GeSi3O8 (space group P2/m), Al substituting for Ge, 1 in 4 by DFT-PBE -> lattice parameter a 4.287 Å, lattice parameter b 2.742 Å, unit-cell parameter c 8.601 Å, avg. dopant–NN distance (6 neighbors) 1.885 Å, volume change per atom -0.310 %
(110) rocksalt ZnO surface, thickness t = 9.1 Å by DFT-PBE -> IP 5.14 eV [measured: ZnO (P63mc): ionisation energy = 7.3 eV (n-type, photoelectric emission)]
ZnInAlO4 (space group R3m) by r2SCAN+D3(BJ) -> ΔE_f -2.32 eV atom⁻¹
IrPt (space group R-3m, rhombohedral), Ag(Pt) defect, 1 of 16 replaced by DFT (r2SCAN) -> density of states N(E) averaged over approximately E_F ± 0.4 eV 1.224 states/eV per atom